[r2SCAN] (100)-oriented TiVO₃ surface in P2₁/m, film 9.1 angstroms in thickness: electron work function = 4.74 eV
[SG4] HfNiGe in Pnma, (100) surface, 12.9 Å film: electron work function = 4.51 eV
[optB88-vdW] (110)-oriented HfNbMnCo surface in F4̄3m, film 6.5 angstroms in thickness (remark: doubtful): electron work function = 3.97 eV
[r2SCAN] (110)-oriented VNi₂Zn surface in P4/mmm, film 5.4 angstroms in thickness: electron work function = 4.53 eV
[r2SCAN] Si2Te, neutral Si vacancy (next to 2 Si and 2 Te) in a sheet, 24-atom cell (remark: doubtful): electron work function = 4.18 eV
[PBEsol] (110)-oriented V₃Al surface in P4/mmm, film 10.8 angstroms in thickness: electron work function = 4.80 eV
[rev-vdW-DF2] Pd2Au5Ag2 in C2/m, (001) surface, 8.1 Å film: electron work function = 5.14 eV
[r²SCAN+rVV10] Pd2In in Pnma, (001) surface, 12.4 Å film: electron work function = 4.40 eV
[r²SCAN+rVV10] (100)-oriented YNbSn surface in P4/nmm, film 6.2 angstroms in thickness: electron work function = 3.80 eV
[LDA] (001)-oriented Sn₂HgBi₂ surface in P1̄, film 17.2 angstroms in thickness: electron work function = 4.34 eV
[N12] (101̄0)-oriented MgScPt surface in P6̄2m, film 18.4 angstroms in thickness: electron work function = 3.11 eV
[optB88-vdW] Ag₂CrBr₆ in R3̄, isolated sheet, 2 ML (remark: doubtful): electron work function = 6.36 eV
[r2SCAN] (311)-oriented Rh₃Ga surface in Pm3̄m, film 11.4 angstroms in thickness: electron work function = 4.80 eV
[HSE06] (001)-oriented Ir₄InSe₈ surface in F4̄3m, film 10.6 angstroms in thickness: electron work function = 5.56 eV
[HSE06] AuGa in Pnma, (110) surface, 4.7 Å film: electron work function = 4.47 eV
[r²SCAN+SOC] dihafnium selenide (Hf₂Se), (0001) slab, thickness of about 12 Å, with substitution of the outermost Hf by Sn (remark: doubtful): electron work function = 3.26 eV
[LDA] (001)-oriented YCo₄Sn₆ surface in I4̄2m, film 4.6 angstroms in thickness: electron work function = 4.78 eV
[r²SCAN+rVV10] (101̄0)-oriented HfPdNiAl surface in P3̄m1, film 10.8 angstroms in thickness: electron work function = 3.94 eV
[rVV10] Cr₂PdTe₆ in P3̄1m, isolated sheet, 2 ML: electron work function = 5.13 eV
[rev-vdW-DF2] Ti2MoCu in Fm-3m, (110) surface, 4.3 Å film: electron work function = 4.39 eV
[MS-B86bl] (001)-oriented VMo surface in P4/nmm, film 12.2 angstroms in thickness: electron work function = 3.85 eV
[PBEsol] (100)-oriented AlB₂N₂P surface in I4̄m2, film 7.4 angstroms in thickness: electron work function = 4.30 eV
[PBEsol] (010)-oriented CuGe₂As₃ surface in Cc, film 17.8 angstroms in thickness (remark: doubtful): electron work function = 4.63 eV
[r2SCAN] (100)-oriented TaCo₃ surface in I4/mmm, film 5.4 angstroms in thickness (remark: doubtful): electron work function = 4.35 eV